Calculated properties

Within Boltzmann equation in r²SCAN, with Ba's mass set to 4, Ba$_{3}$Lu$_{4}$O$_{9}$ [R3] (temperature: 300, mass of: Ba, mass: 4.0) is found to have an average frequency-normalised phonon broadening at 300 K from Boltzmann transport in r2SCAN with a modified mass for one element of 15.55 %.
FeO$_{7}$SbY$_{2}$ [Imma] (temperature: 300, mass of: Y, mass: 10.0) was studied in Boltzmann equation in r²SCAN, with Y's mass set to 10, where its average frequency-normalised phonon broadening at 300 K from Boltzmann transport in r2SCAN with a modified mass for one element equals 8.19 %.